Calculated properties

1. InBN2 in R3m, #160, at 10 GPa: AM05 me* 0.19 m₀
2. RbNaO8I2 in R-3m, #166: PBEsol me* 0.59 m₀
3. WSSe, sheet: PBE (remark: doubtful) ionization potential (IP) 5.1 eV
4. t-zirconia, ε_[001] = +2%, uniaxial: PBEsol strain energy 3.674 meV atom⁻¹, axial stress under uniaxial loading (tensile positive) 5.323 GPa
5. VNb3P4 in Pmm2, #25: LDA (remark: doubtful) N(E) within ~0.2 eV of EF 0.291 states/eV per atom
6. Ta2PbSiGe4 in P-42m, +2% biaxial strain in the (001) plane: PBE N(E) within ~0.2 eV of EF 0.680 states/eV per atom, strain energy 2.663 meV atom⁻¹, mean in-plane stress σ∥ (positive = tensile) 0.756 GPa
7. rubidium hexachloropalladate in Fm-3m, #225, using the Cs2PdCl6 cell parameters: HSE06@PBE theoretical minimum direct band gap 2.691 eV
8. Ta2NbSi6 in C222, #21, biaxial ε∥ = -0.5%, (001) plane: CHGNet 0.3.0 (machine-learned potential) volume 15 Å^3/atom
9. Ge4STe3 in Pm: GW (G0W0 from PBE) (remark: doubtful) theoretical band gap 0.2 eV
10. SiCO4 in Cmmm, at 10 GPa: PBEsol+D3(BJ)-ATM theoretical minimum direct band gap 1.898 eV
11. TiBiFe2O6 in R3, #146: CHGNet 0.3.0 (machine-learned potential) polycrystalline shear modulus in the Voigt-Reuss-Hill approximation 34.28 GPa, isotropic Young's modulus in the Voigt–Reuss–Hill (VRH) scheme 93.22 GPa, stiffness matrix element C11 187.1 GPa, stiffness matrix element C12 108.4 GPa, stiffness matrix element C13 78.33 GPa, stiffness matrix element C33 126.3 GPa
12. tetragonal lanthanum oxychloride in P4/nmm, #129, +3% biaxial strain parallel to (001), zero out-of-plane strain: AM05 strain energy 19.19 meV atom⁻¹, mean in-plane stress σ∥ (positive = tensile) 4.979 GPa
13. SnSiO4 in C2221, on the lattice of GeSiO4: PBE incompressibility 20 GPa
14. Li2HfWSe6 in R3: HSE06@PBE theoretical band gap 0.9 eV
15. Ti3SnO8 in Immm, #71: PBEsol (remark: without LO-TO splitting) maximum zone-center phonon frequency (no LO-TO splitting) 775 1/cm
16. MnFeCo3Ni3 in P-4m2, #115, biaxial ε∥ = +1%, (001) plane: SevenNet-0 (machine-learned potential) volume 11 Å^3/atom
17. CoZn in P-6m2, +2.25% biaxial strain in the (0001) plane: revPBE volume 13 Å^3/atom
18. Zr2CN in R-3m, -0.5% biaxial strain in the (0001) plane: PET-MAD-S 1.6 (machine-learned potential) volume 13 Å^3/atom
19. Al2BN3, sheet, +1% biaxial strain in its plane: HSE06@PBE electron affinity 1.9 eV
20. Hf2ZrSn3N8 in P1: r2SCAN+D3(BJ)-ATM (remark: doubtful: it includes the strain energy of another functional's geometry) heat of formation -0.7 eV per atom
21. In3AlAsSb3 in Pmm2: PBE cell length a 4.537 Å, b lattice parameter 4.538 Å, unit cell dimension c 12.86 Å, density ρ 5.091 g/cm3, mean nearest-neighbor separation 2.748 Å
22. Tb2Co2Tl in C2/c, #15: PBE heat of formation -0.2 eV per atom
23. mercuric bromide, two-dimensional structure: PBEsol me* 0.52 m₀
24. LiBiSe2 in P4mm, #99: PET-MAD-S 1.6 (machine-learned potential) (remark: without LO-TO splitting) maximum zone-center phonon frequency (no LO-TO splitting) 211 1/cm